DFT results

Task: estimate the r2SCAN result for the (213) surface of Zr2CoCuGe2 in I-42d (no spin) (remark: may be polar).
Answer: surface energy 2.1 J/m²

Task: estimate the r2SCAN result for a (211)-oriented K3BaMg8Ga3F24 surface in Pm-3m.
Answer: surface energy 0.8 J/m²